Calculated properties

Formula & Space group & Case & Functional & Remark & Result \\
\hline
Cu1 Ga1 O6 Sn2 & R3 & - & DFT (PBEsol) & without LO-TO splitting & maximum zone-center phonon frequency (no LO-TO splitting) 609 cm^-1 \\
Ta7Cr & Cmmm & - & SevenNet-l3i5 (machine-learned potential) & - & lowest ω$_{opt}$(Γ) (< 0 if imaginary) 55.75 cm^-1 \\
Ca2LaTaSe6 & R-3 & - & HSE06 hybrid DFT & - & theoretical bandgap energy 1.38 eV \\
MoNb2TaC4 & Pmm2 & - & PET-OMat-S (machine-learned potential) & - & bulk modulus K 295 GPa \\
L12 TaRh$_3$ & Pm$\bar{3}$m & -1.2% uniaxial strain along [110] & PET-OMAD-S (machine-learned potential) & - & lowest ω$_{opt}$(Γ) (< 0 if imaginary) 132.4 cm^-1 \\
ferric arsenate & I4$_1$md & - & DFT (PBEsol) & - & net spin moment 0.17 μB/atom \\
F1 Gd1 Te1 & P4/nmm & - & r2SCAN meta-GGA & - & m$_e$* 0.37 m₀ \\
BeCd3Te4 & I-42m & - & MS1 & - & theoretical bandgap energy 1.47 eV \\
Mo1 N1 Ta1 & P4/nmm & - & r2SCAN meta-GGA & - & lowest ω$_{opt}$(Γ) (< 0 if imaginary) 113.7 cm^-1 \\
As2 Ga1 In2 Sb1 & P$\bar{3}$m1 & - & DFT (PBEsol) & - & bulk modulus K 67 GPa \\
Ba1 Co1 O8 Si2 Sr2 & P$\bar{3}$m1 & - & DFT (PBEsol) & without LO-TO splitting & maximum zone-center phonon frequency (no LO-TO splitting) 992 cm^-1 \\
Ga2 Sc1 & Cmcm & - & HSE06 hybrid DFT & - & lowest ω$_{opt}$(Γ) (< 0 if imaginary) 41.67 cm^-1 \\